Calculated properties

DFT-LDA run on NbGaBa₂O₆ (Fm3̄m) (remark: doubtful) finished: electron effective mass m* = 1.54 m0
DFT (PBEsol) run on YLa₇Se₁₂ (C2) finished: electron effective mass m* = 0.58 m0
r2SCAN meta-GGA run on cubic perovskite CsHgF3 (Pm-3m), -3.6% biaxial strain in the (111) plane, other dimensions held finished: electron effective mass m* = 0.35 m0
r²SCAN+rVV10 run on vacancy-ordered double perovskite cesium zirconium bromide (remark: doubtful) finished: electron effective mass m* = 1.62 m0
r2SCAN meta-GGA run on La₄C₄SO₃ (Cm) (remark: doubtful) finished: electron effective mass m* = 1.88 m0
rVV10 run on Sc₂O₂IBr (C2/m) finished: electron effective mass m* = 2.18 m0
HSE06 hybrid DFT run on Al₂Ga₂PSb₃ (P3m1) finished: electron effective mass m* = 0.12 m0
DFT (PBEsol) run on GaNaAsH (P3m1) finished: electron effective mass m* = 0.09 m0
DFT (PBEsol) run on Cu₂ScGdO₂Te₂ (P4mm) finished: electron effective mass m* = 0.98 m0
r2SCAN meta-GGA run on Hf3TiS8 (R-3m) finished: electron effective mass m* = 0.34 m0
r²SCAN+D3(BJ) run on SrN₃I (P2₁/m) finished: electron effective mass m* = 1.04 m0
r2SCAN meta-GGA run on ScCaLiF₆ (P6̄) (remark: doubtful) finished: electron effective mass m* = 4.60 m0
PBEsol+D3(BJ) run on NaLi2PBr6 (R-3) finished: electron effective mass m* = 1.68 m0
HSE06 hybrid DFT run on GaKGeS₄ (I4̄) finished: electron effective mass m* = 0.50 m0
r2SCAN meta-GGA run on Al3PAs2 (I-4m2) (remark: doubtful) finished: electron effective mass m* = 0.32 m0
SCAN run on BiTiLaO₆ (P312) finished: electron effective mass m* = 0.62 m0